low-density amorphous InGaZnO4 (5.53 g/cm³), In atom (bonded to 5 O; 3.87 Å from the defect) at an O vacancy (charge 0; the missing O was bonded to 2 In and 1 Ga; nearest metals In at 1.5 Å, In at 2.0 Å, Ga at 2.9 Å, Ga at 3.2 Å and In at 3.2 Å)
functional: HSE06 on r²SCAN geometries
remark: such values missed their lab check, which had only other elements; a learned potential made the glass
¹¹⁵In C_Q: -243 MHz

In-Ga-O in the amorphous phase (In:Ga at. ratio 3:1), In atom (bonded to 6 O at 2.10 to 2.44 Å), defect-free, quenched sample 4
functional: r²SCAN
remark: such values missed their lab check, which had only other elements; a learned potential made the glass
¹¹⁵In C_Q: -122 MHz
EFG asymmetry parameter η: 0.43